First-principles data

RPBE gives Zr substituting for Al at the Σ5 (210)[001] symmetric tilt grain boundary in CsCl-type NiAl (one solute atom per 0.73 nm²) (remark: not checked against measurements) a min E_seg vs. substitutional solute in bulk NiAl (E_seg < 0: segregation favored) of -1.25 eV.